Calculations on a neutral Te monovacancy in Cs1 O6 Se1 Te1 (Imma) (36 atoms per supercell) with PBEsol (remark: doubtful) yield a density of states N(E) averaged over approximately E_F ± 0.4 eV of 0.339 states/eV per atom.
Calculations on a Hf atom occupying a Zr lattice site in ZrBr3 (zirconium bromide) (P6_3/mcm) (sublattice concentration 1/6) with LDA yield a density of states N(E) averaged over approximately E_F ± 0.4 eV of 0.315 states/eV per atom.
With r2SCAN, we obtain for zinc-blende Sn0.5Ge0.5 a density of states N(E) averaged over approximately E_F ± 0.4 eV of 0.044 states/eV per atom, a G_VRH of 36.11 GPa, a Young's modulus E in the Hill approximation of 88.77 GPa, a second-order elastic constant C11 of 89.00 GPa, a second-order elastic constant C12 of 37.44 GPa and a second-order elastic constant C44 of 45.25 GPa.
With PBE, we obtain for the Hf-Al compound HfAl3 (Fmmm) a density of states N(E) averaged over approximately E_F ± 0.4 eV of 0.303 states/eV per atom.
Calculations on Fe (R-3m) (+4.5% biaxial strain in the (111) plane) with PW91 yield a density of states N(E) averaged over approximately E_F ± 0.4 eV of 0.929 states/eV per atom, a spin polarisation near the Fermi level of 26.45 % and a maximum atom-resolved spin moment of 2.247 μB. When unstrained Fe (γ (fcc), Fm-3m) is measured, the ordered moment is 0.7 μB (for Fe, approximate, metastable γ-Fe at low temperature).
Calculations on a S atom occupying a B lattice site (site 1 of 2) in YSc3B8 (yttrium scandium boride) (P6/mmm) (sublattice concentration 1/16) with PBEsol yield a density of states N(E) averaged over approximately E_F ± 0.4 eV of 0.275 states/eV per atom.
Calculations on a Pd atom occupying a Ru lattice site in Heusler Ru2FeSi (sublattice concentration 1/16) with PBE yield a density of states N(E) averaged over approximately E_F ± 0.4 eV of 0.664 states/eV per atom, a spin polarisation near the Fermi level of 16.88 %, a total spin moment per cell of 32.74 μB and a maximum atom-resolved spin moment of 3.059 μB.
Calculations on Ba4As3 (barium arsenide) (I-43d) with PBEsol yield a density of states N(E) averaged over approximately E_F ± 0.4 eV of 0.653 states/eV per atom.
With PBEsol, we obtain for neutral B in an interstitial position in Nb-In compound Nb3In (Pm-3n) (32 atoms per supercell) a density of states N(E) averaged over approximately E_F ± 0.4 eV of 1.087 states/eV per atom.
With LDA, we obtain for neutral antisite Fe on the P sublattice in ordered LiFeP0.5As0.5 (Cmm2) ((110)-oriented, in-plane biaxial strain of +1%, supercell size 24 atoms) a density of states N(E) averaged over approximately E_F ± 0.4 eV of 0.675 states/eV per atom, a spin polarisation near the Fermi level of -9.99 %, a total spin moment per cell of 6.817 μB and a maximum atom-resolved spin moment of 2.507 μB.
With rVV10, we obtain for the Be-Mn compound Be2Mn (P6_3/mmc) a density of states N(E) averaged over approximately E_F ± 0.4 eV of 0.652 states/eV per atom.
With rSCAN, we obtain for TiTaVSi6 (titanium tantalum vanadium silicide) (P2) a density of states N(E) averaged over approximately E_F ± 0.4 eV of 0.296 states/eV per atom.
With r²SCAN+rVV10, we obtain for Ag5Pb2O6 (P-31m) a density of states N(E) averaged over approximately E_F ± 0.4 eV of 0.095 states/eV per atom.
Calculations on a neutral Mo self-interstitial in Mo3Fe3N (molybdenum iron nitride) (Fd-3m) (28 atoms per supercell) with r²SCAN+rVV10 (remark: not the ground state) yield a density of states N(E) averaged over approximately E_F ± 0.4 eV of 0.726 states/eV per atom, a spin polarisation near the Fermi level of -3.79 %, a total spin moment per cell of 24.51 μB and a maximum atom-resolved spin moment of 2.451 μB.
Calculations on Nb1 Se2 Te2 W1 (P-6m2) with PBE+D3(BJ) (remark: doubtful) yield a density of states N(E) averaged over approximately E_F ± 0.4 eV of 0.506 states/eV per atom.
With PBE, we obtain for a neutral F interstitial in TaWS2Se2 (P3m1) (24-atom cell) (remark: doubtful) a density of states N(E) averaged over approximately E_F ± 0.4 eV of 0.335 states/eV per atom.
Calculations on HfTi3Si4 (Pm) with AM05 yield a density of states N(E) averaged over approximately E_F ± 0.4 eV of 0.375 states/eV per atom.
Calculations on the Ti-Mo-Al compound TiMoAl10 (P312) with PBEsol (remark: doubtful) yield a density of states N(E) averaged over approximately E_F ± 0.4 eV of 0.478 states/eV per atom.
With optB88-vdW, we obtain for a neutral Ti monovacancy (next to 3 C and 3 N) in C1 N3 Ti4 (R-3m) (32 atoms per supercell) a density of states N(E) averaged over approximately E_F ± 0.4 eV of 0.329 states/eV per atom.
Calculations on fcc Pt with PBE yield a density of states N(E) averaged over approximately E_F ± 0.4 eV of 1.496 states/eV per atom, an unscreened plasma energy averaged over polarisation directions of 8.870 eV and an orientationally averaged ρλ figure of merit of 3.481 10⁻¹⁶ Ω m². Experimentally, it has a plasma energy of 5.15 eV (fcc, optical).
Calculations on a Cu atom occupying a Li lattice site in Li-Pd compound LiPd7 (Fm-3m) (sublattice concentration 1/4) with r2SCAN (remark: doubtful) yield a density of states N(E) averaged over approximately E_F ± 0.4 eV of 1.140 states/eV per atom.
With MS2, we obtain for N substituting for C (next to 4 Si) in TaSiC2 (P63mc) (12.5% N) a density of states N(E) averaged over approximately E_F ± 0.4 eV of 0.297 states/eV per atom.
Calculations on a Nb atom occupying a Ti lattice site (next to 6 N) in C1 Hf1 N2 Ti2 (P3m1) (25% Nb-doped, under +1% (0001) epitaxial strain) with PBE yield a density of states N(E) averaged over approximately E_F ± 0.4 eV of 0.354 states/eV per atom.
Calculations on P substituting for C (next to 2 Mo and 4 W) in WMoC (P21212) (12.5% P) with PBE (remark: doubtful: the average over energy may be far from the value at the Fermi level itself, and can even change the other way) yield a density of states N(E) averaged over approximately E_F ± 0.4 eV of 0.562 states/eV per atom.